Cs3PrAc2Se6 in C2/m was studied in r²SCAN+rVV10, where its E(VB) − E(VB−1) equals 0.00 eV.
Within DFT-r2SCAN, Sc6WO12 in R-3, #148 is found to have an E(VB) − E(VB−1) of 0.13 eV.
Within DFT-r2SCAN, In6TeO12 in R-3 is found to have an E(VB) − E(VB−1) of 0.00 eV.
CsMg3ZnP3 in Pmm2, #25 was studied in DFT-r2SCAN, where its E(VB) − E(VB−1) equals 0.00 eV.
K3Ho2TmSe6 in C2/m, #12 was studied in r²SCAN+rVV10, where its E(VB) − E(VB−1) equals 0.00 eV.
Cs2LiIrBr6 in P-3m1, #164 was studied in r²SCAN+rVV10, where its E(VB) − E(VB−1) equals 0.01 eV.
PmYCl3 in C2/m was studied in r²SCAN+rVV10, where its E(VB) − E(VB−1) equals 0.17 eV.
Within r²SCAN+rVV10, Ra2PCl in R-3m, #166 is found to have an E(VB) − E(VB−1) of 0.00 eV.
Within DFT-r2SCAN, SrCa2V2O8 in R-3, #148 is found to have an E(VB) − E(VB−1) of 0.00 eV.
Within DFT-r2SCAN, CaWON2 in Pmc21, #26 is found to have an E(VB) − E(VB−1) of 0.00 eV.
Bi4CoAl7O18 in P2, #3 was studied in r²SCAN+U, where its E(VB) − E(VB−1) equals 0.02 eV.
Within r²SCAN+rVV10, NaAg2InBr6 in R3, #146 is found to have an E(VB) − E(VB−1) of 0.00 eV.
Within DFT-r2SCAN, SrZn2(AsO4)2 in P21/c, #14 is found to have an E(VB) − E(VB−1) of 0.00 eV.
AgBi2InS5 in Cmc21 was studied in DFT-r2SCAN, where its E(VB) − E(VB−1) equals 0.00 eV.
Within r²SCAN+rVV10, β-BiI is found to have an E(VB) − E(VB−1) of 0.31 eV.
LiVMoO6 in Cm, #8 was studied in DFT-r2SCAN, where its E(VB) − E(VB−1) equals 0.25 eV.